reaction Rh(C2H4)(acac)* → Rh(acac)* + C2H4* on Rh(100), acac: acetylacetonate | harmonic transition-state theory on RPBE//rev-vdW-DF2 | log10 of the forward rate constant in s⁻¹ at 200 °C 5.1 | log10 of the forward rate constant in s⁻¹ at 300 °C 6.4 | log10 of the forward rate constant in s⁻¹ at 400 °C 7.3 | lg(k_rev/s⁻¹) at 300 °C, site-normalised, unit coverages 9.0
reaction Sc(N(CH3)2)3* → Sc(N(CH3)2)2* + N(CH3)2* on Al/Sc-terminated Al3Sc(111) precovered with 5.4 C2H5 per nm², surface cell area 2.03 nm² | harmonic transition-state theory on optB88-vdW//rev-vdW-DF2 (remark: the same calculation in rev-vdW-DF2 missed its lab check on clean surfaces' barriers; the layer rearranges into a higher form than its reference, and a lower one may exist; may be too fast, as any rise to the separated fragments isn't counted) | log10 of the forward rate constant in s⁻¹ at 200 °C -10.1 | log10 of the forward rate constant in s⁻¹ at 300 °C -6.6 | log10 of the forward rate constant in s⁻¹ at 400 °C -4.1 | decadic logarithm of the reactive sticking coefficient at 300 °C in the absence of blocking by the layer -14.1
CH3OH* → CH2OH* + H* on Ir(211) at an hfac precoverage of 1.6 nm⁻², 1.82 nm² cell, hfac: hexafluoroacetylacetonate | harmonic transition-state theory on r2SCAN+rVV10//rev-vdW-DF2 (remark: the same calculation in rev-vdW-DF2 missed its lab check on clean surfaces' barriers) | log10 of the forward rate constant in s⁻¹ at 200 °C 8.3 | log10 of the forward rate constant in s⁻¹ at 300 °C 9.1 | log10 of the forward rate constant in s⁻¹ at 400 °C 9.6 | lg(k_rev/s⁻¹) at 300 °C, site-normalised, unit coverages 3.0
the reaction Ni(Me-amd)2* + H* → Ni(Me-amd)* + HMe-amd* on Ni/Si-terminated NiSi(111) precovered with 2.6 H per nm², 1.54 nm² cell, HMe-amd: N,N'-dimethylacetamidine, Me-amd: N,N'-dimethylacetamidinate | harmonic transition-state theory on r2SCAN+rVV10//rev-vdW-DF2 (remark: the same calculation in rev-vdW-DF2 missed its lab check on clean surfaces' barriers; the layer rearranges into a higher form than its reference, and a lower one may exist; may be too fast, as any rise to the separated fragments isn't counted) | log10 of the forward rate coefficient in s⁻¹ per surface site at 200 °C, for unit coverages of the reactants 0.2 | log10 of the forward rate coefficient in s⁻¹ per surface site at 300 °C, for unit coverages of the reactants 2.5 | log10 of the forward rate coefficient in s⁻¹ per surface site at 400 °C, for unit coverages of the reactants 4.1
the reaction Hf(MeCp)2(NH)* → Hf(MeCp)2* + NH* on Hf/N-terminated HfN(100) | harmonic transition-state theory on rev-vdW-DF2 (remark: this method missed its lab check on barriers; an adsorbate's ring lies on the surface, and has nearly left its metal; the barrier may be far too high, as the path may not begin at the reactant's lowest pose) | log10 of the forward rate constant in s⁻¹ at 200 °C -10.8 | log10 of the forward rate constant in s⁻¹ at 300 °C -6.6 | log10 of the forward rate constant in s⁻¹ at 400 °C -3.7
the reaction AlH3(N(CH3)3)* → AlH2(N(CH3)3)* + H* on Al/Co-terminated CoAl(110) precovered with 3.3 CH2CHCH2 per nm², 0.91 nm² cell | harmonic transition-state theory on RPBE//rev-vdW-DF2 (remark: may be too fast, as any rise to the separated fragments isn't counted) | log10 of the forward rate constant in s⁻¹ at 200 °C 10.5 | log10 of the forward rate constant in s⁻¹ at 300 °C 11.0 | log10 of the forward rate constant in s⁻¹ at 400 °C 11.3 | decadic logarithm of the reactive sticking coefficient at 300 °C in the absence of blocking by the layer 0.0
PF* dissociation to F* and P* on the Al-terminated NiAl(100) surface | harmonic transition-state theory on RPBE//rev-vdW-DF2 (remark: no saddle, as the path falls straight to the products) | log10 of the forward rate constant in s⁻¹ at 200 °C 9.1 | log10 of the forward rate constant in s⁻¹ at 300 °C 9.7 | log10 of the forward rate constant in s⁻¹ at 400 °C 10.1 | lg(k_rev/s⁻¹) at 300 °C, site-normalised, unit coverages -6.7
reaction SiBr* + H* → HBr* + Si* on Mo/Si-terminated tetragonal MoSi2(110) | harmonic transition-state theory on rev-vdW-DF2 (remark: this method missed its lab check on barriers; the path's real top is probably higher; only an estimate, as no saddle converged) | log10 of the forward rate coefficient in s⁻¹ per surface site at 200 °C, for unit coverages of the reactants -0.6 | log10 of the forward rate coefficient in s⁻¹ per surface site at 300 °C, for unit coverages of the reactants 1.7 | log10 of the forward rate coefficient in s⁻¹ per surface site at 400 °C, for unit coverages of the reactants 3.3 | lg(k_rev/s⁻¹) at 300 °C, site-normalised, unit coverages 9.0
CH3NCH(a) → CH3NC(a) + H(a) on RuAl(110)-Al/Ru | harmonic transition-state theory on r2SCAN+rVV10//rev-vdW-DF2 (remark: the same calculation in rev-vdW-DF2 missed its lab check on barriers; the slab's lower magnetic state isn't used) | log10 of the forward rate constant in s⁻¹ at 200 °C 8.8 | log10 of the forward rate constant in s⁻¹ at 300 °C 9.9 | log10 of the forward rate constant in s⁻¹ at 400 °C 10.6 | lg(k_rev/s⁻¹) at 300 °C, site-normalised, unit coverages 6.1
the reaction HCOOH* → CHOH* + O* on Mo(321) precovered with 2.7 CH2CHCH2 per nm², 1.11 nm² cell | harmonic transition-state theory on rev-vdW-DF2 (remark: this method missed its lab check on clean surfaces' barriers) | log10 of the forward rate constant in s⁻¹ at 200 °C 10.9 | log10 of the forward rate constant in s⁻¹ at 300 °C 11.2 | log10 of the forward rate constant in s⁻¹ at 400 °C 11.5 | lg(k_rev/s⁻¹) at 300 °C, site-normalised, unit coverages 2.1
COOH* → CO* + OH* on the Si-terminated HfSi(210) surface (b < c < a) | harmonic transition-state theory on rev-vdW-DF2 (remark: this method missed its lab check on barriers) | log10 of the forward rate constant in s⁻¹ at 200 °C 11.1 | log10 of the forward rate constant in s⁻¹ at 300 °C 11.5 | log10 of the forward rate constant in s⁻¹ at 400 °C 11.8 | lg(k_rev/s⁻¹) at 300 °C, site-normalised, unit coverages 0.4
decomposition of Ti(CH3)Cl3* into Ti(CH2)Cl3* and H* over Si/Ti-terminated TiSi2(131) in the C54 phase (lattice constants ordered a < b < c) | harmonic transition-state theory on RPBE//rev-vdW-DF2 (remark: a lower path, on which other bonds change too, may exist; it probably has a faster way to split) | log10 of the forward rate constant in s⁻¹ at 200 °C 0.4 | log10 of the forward rate constant in s⁻¹ at 300 °C 2.7 | log10 of the forward rate constant in s⁻¹ at 400 °C 4.3 | lg(k_rev/s⁻¹) at 300 °C, site-normalised, unit coverages 1.4 | log10 of the reaction probability per incident gas molecule at 300 °C -3.6
the reaction Ru(Me-amd)2(CO)2* → Ru(Me-amd)2(CO)* + CO* on Ru(10-15) precovered with 5.9 CH3 per nm², 1.69 nm² cell, Me-amd: N,N'-dimethylacetamidinate | harmonic transition-state theory on rev-vdW-DF2 (remark: this method missed its lab check on clean surfaces' barriers; the layer rearranges into a higher form than its reference, and a lower one may exist; the saddle has no imaginary mode on a rigid slab; the search may have missed a lower arrangement of the layer; may be too fast, as any rise to the separated fragments isn't counted) | log10 of the forward rate constant in s⁻¹ at 200 °C 8.4 | log10 of the forward rate constant in s⁻¹ at 300 °C 9.2 | log10 of the forward rate constant in s⁻¹ at 400 °C 9.8
the reaction Co(tmeda)Cl2* → Co(tmeda)Cl* + Cl* on Si-terminated CoSi2(111) precovered with 8.1 H per nm², 1.49 nm² cell, tmeda: tetramethylethylenediamine | harmonic transition-state theory on r2SCAN+rVV10//rev-vdW-DF2 (remark: the same calculation in rev-vdW-DF2 missed its lab check on clean surfaces' barriers; an adsorbed state may be short-lived; it may split as it lands; the layer has a lower arrangement that the search missed; the barrier may be far too high, as the path may not begin at the reactant's lowest pose; the barrier may be far too high, as the top wasn't joined to the reactant; no saddle, as the path falls straight to the products; may be too fast, as any rise to the separated fragments isn't counted) | log10 of the forward rate constant in s⁻¹ at 200 °C 7.5 | log10 of the forward rate constant in s⁻¹ at 300 °C 8.2 | log10 of the forward rate constant in s⁻¹ at 400 °C 8.7
conversion of Ta(N(CH3)2)4(NH3)* to Ta(N(CH3)2)3(NH3)* + N(CH3)2* on the N-terminated (10-11) facet of ε-TaN | harmonic transition-state theory on rev-vdW-DF2 (remark: this method missed its lab check on barriers) | log10 of the forward rate constant in s⁻¹ at 200 °C 10.7 | log10 of the forward rate constant in s⁻¹ at 300 °C 11.3 | log10 of the forward rate constant in s⁻¹ at 400 °C 11.7 | lg(k_rev/s⁻¹) at 300 °C, site-normalised, unit coverages -9.3
reaction SiH3CH3* → CH3* + SiH3* on Si-terminated tetragonal WSi2(112) precovered with 18.5 W per nm², surface cell area 1.24 nm² | harmonic transition-state theory on RPBE//rev-vdW-DF2 (remark: an adsorbed state may be short-lived; it may split as it lands; the layer is metastable; only an estimate, as no saddle converged; further bonds break past the saddle) | log10 of the forward rate constant in s⁻¹ at 200 °C 10.8 | log10 of the forward rate constant in s⁻¹ at 300 °C 11.0 | log10 of the forward rate constant in s⁻¹ at 400 °C 11.2